the transition state of the gas-phase ligand exchange Sc(Me-amd)Cp2 + Si2H6 → ScHCp2 + CH3NC(CH3)N(CH3)SiH2SiH3 (singlet path, step 1 of 2; Me-amd: N,N'-dimethylacetamidinate) was studied in ωB97X-D3(BJ), where its scissile Sc–N bond distance equals 2.18 angstrom, its scandium-nitrogen bond order from Mayer analysis for the bond that the reaction breaks equals 0.84, its scissile Si–H bond distance equals 1.51 angstrom, its silicon-hydrogen bond order from Mayer analysis for the bond that the reaction breaks equals 0.72, its Sc–H distance (bond formed in the reaction) equals 2.08 angstrom and its Mayer bond order for the scandium–hydrogen bond established in the course of the reaction equals 0.22.

A chromium dopant on a silicon site in ZrSiO₄ in #141 was studied in DD-RSH-CAM (remark: this method missed its lab check on levels), where its emission linewidth at 300 K for hole capture by the -1 charge state equals 0.87 eV.

Within hybrid DFT (HSE06), the carbon interstitial in ordered ZnSe₀.₂₅S₀.₇₅ in #215 (an ordered alloy) (remark: a lower state may be missing; a charge may not be stable; this method missed its lab check) is found to have a maximum stable charge state, q_max of 3 e.

Within transition-state theory with Eckart tunneling on ωB97M-V//ωB97X-D3(BJ), the protonolysis reaction ZrF₄ + CH₃CH(CH₃)OH → Zr(CH₃CH(CH₃)O)F₃ + HF in the gas phase (remark: this method missed its lab check on rates; overstated, as the saddle lies below the reactants) is found to have a log10 of the ratio of reaction rate to collision rate at 100 °C in the high-pressure limit of -4.6, a log10 of the ratio of reaction rate to collision rate at 200 °C in the high-pressure limit of -4.8, a log10 of the ratio of reaction rate to collision rate at 300 °C in the high-pressure limit of -5.0 and a log10 of the ratio of reaction rate to collision rate at 400 °C in the high-pressure limit of -5.1.

A C atom (in C5H4F3O2, which has no bond to the surface; bonded to 3 F and C) of reacted trifluoroacetylacetone (enol) (split into C5H4F3O2 (with no bond to the surface) and H (on N)) on β-Si₃N₄(0001) surface with 6.0 NH₂ and 6.0 NH groups per nm² (coverage 0.67 per nm²) was studied in r2SCAN on r2SCAN+rVV10 geometries (remark: other products may be lower), where its initial-state Bader charge of C (no core hole) equals 1.78 e.

A complex of a sulfur dopant on an oxygen site and a tin dopant on a silicon site in low quartz (SiO₂) (charge +3, spin 1/2, about C1 symmetry, nucleus: O with 1 S at 1.55 Å and 1 Si at 1.74 Å, 1.55 Å from the atom with the most spin) was studied in DD-PBE0 on HSE06 geometries, where its isotropic part of the ¹⁷O hyperfine tensor equals -26.6 MHz, its electron–nuclear dipolar coupling constant T for ¹⁷O (A∥ = A_iso + 2T) equals -26.5 MHz, its ¹⁷O quadrupolar coupling constant CQ equals -8.77 MHz and its integrated spin magnetization in the atom's Voronoi volume equals 0.141 electrons.

Si-Ge bond breaking by H2O in the water-solvated Si(GeH₃)(OH)₂-GeH₃ cluster model of SiGe (4 further explicit waters, in pure water, associative path) was studied in ωB97M-V/C-PCM//B3LYP-D4 (remark: this method missed its lab check; ωB97M-V's barriers for Ge and SiGe are far above those from measured etch rates), where its activation free energy at 25 °C (largest rise from the reactants or any earlier minimum) equals 74.6 kJ/mol and its decadic logarithm of the Eyring–Polanyi rate per bond in s⁻¹ at 25 °C in neat water equals -0.3.

Within r2SCAN on HSE06 geometries, a complex of a magnesium dopant on a silicon site and a silicon antisite on the carbon site in 4H-SiC in #186 (4H polytype, charge +1, spin 1/2, on the hexagonal site of Si and the quasi-cubic site of C, about Cs symmetry, nucleus: C with 3 Si at 1.87 to 1.99 Å and 1 Mg at 2.14 Å, 2.33 Å from the atom with the most spin, mean of 2 alike) (remark: this charge is never the stable one) is found to have an integrated spin magnetization in the atom's Voronoi volume of 0.074 electrons.

Ir(cyclo[CCH2CH2CHCHCH2CH2CH])(EtCp) adsorbed on Ir(100) was studied in RPBE//rev-vdW-DF2 (remark: the same calculation in rev-vdW-DF2 missed its lab check; an adsorbate's ring lies on the surface, and has nearly left its metal), where its formation energy E_f with respect to solid iridium and gaseous CH₄ and H₂ equals 16.58 eV.

the Mg adatom on single-layer 1T-PtSe₂ was studied in DFT (PBEsol) (remark: the same calculation in r2SCAN+rVV10 missed its lab check on barriers), where its ΔE_hop, easy direction equals 0.263 eV.

a near-interface V_O plus F for Al₂O₃ on As-terminated GaAs(001) (1.8 Å into the amorphous Al2O3 from interface 1, the upper As-terminated (001) face of GaAs against Al2O3) was studied in DFT (r2SCAN) (remark: one site in one model; includes a wider rearrangement of the stack; its depth differs with its charge; not checked against measurements), where its energy gained by binding F, relative to interstitial F 5.4 Å into a-Al₂O₃, for EF at the centre of the GaAs gap equals 0.65 eV and its E_bind(F) referenced to F interstitial 5.4 Å deep in a-Al₂O₃, EF = EC of GaAs, positive for binding equals 0.65 eV.

A Si atom (bonded to 3 O at 1.63 to 1.65 Å and 1 Si at 2.39 Å; 1.4 Å from the defect's centre; 4.1 Å into the amorphous SiO2 from the interface) at an O vacancy (charge 0; 3.0 Å into the amorphous SiO2 from the interface) in a stack of o-Hf₀.₅Zr₀.₅O₂(100) on a-SiO₂ was studied in HSE06 ΔSCF (remark: atoms' shifts narrowly missed their lab check; one small model of the interface; the alloy is an ordered stand-in; the frozen core made Si's shifts 12% too large in test molecules), where its Si 2p binding energy shift with respect to the same atom without the defect equals -0.64 eV.